DFT results

[r2SCAN] wurtzite zinc oxide, Ag_Zn–Liᵢ center, charge 0, Cs symmetry, local vibrational mode: the 5th highest of 6, mostly of atoms other than the defect's Li, in a phonon gap: squared amplitude of the normalised mass-weighted eigenvector on a Zn atom 2.49 Å from the defect Li, smaller of 2 such values = 0.02
[r2SCAN] titanium disilicide in Fddd, orthorhombic, substrate-free layer, 2.98 nm thick, parallel to the (001) plane, with a the shortest axis and c the longest, 14 atomic layers, with 5.1 N atoms/nm² adsorbed in an ordered layer on the top face, 300 K, current along [100] (remark: not checked against measurements; magnetic here, unlike the bulk, perhaps spuriously; functionals differ widely on its moments): G_ball/W (ΔE_F = -0.2 eV) = 23.8 G₀/nm, G_ball/W (ΔE_F = -0.1 eV) = 21.7 G₀/nm, G_ball/W (ΔE_F = +0.1 eV) = 19.4 G₀/nm, G_ball/W (ΔE_F = +0.2 eV) = 19.3 G₀/nm
[LAK on r2SCAN geometries] amorphous indium gallium zinc oxide with an atomic ratio of In:Ga:Zn = 3:1:2, O atom (bonded to 2 In, 1 Ga and 1 Zn; 3.33 Å from the defect) at interstitial H (charge +1; as a hydroxyl; nearest metals Zn at 2.4 Å, In at 2.5 Å, Zn at 2.7 Å, In at 2.8 Å and Ga at 2.8 Å) (remark: such values missed their lab check; a learned potential made the glass; the sign means little, as η is near 1): nuclear quadrupole coupling constant C_Q of ¹⁷O = -1.00 MHz
[optB86b-vdW on r2SCAN geometries] purple plague in Fm-3m, cubic, Ge_Al defect (remark: not checked against measurements): dissolution energy of Ge with elemental bulk Ge and Al as reference states = 0.94 eV